{"formula": "Ca3YS4", "sg": "Pmmm, no. 47", "xc": "r²SCAN", "spectral width of the indefinite-permittivity range [eV]": 0.00, "mean imaginary part of the interband dielectric function from 800 to 2500 nm": 2.5}
{"formula": "LiAlPo2", "sg": "I-42d, no. 122", "xc": "r²SCAN", "non-SOC r2SCAN band gap [eV]": 1.86}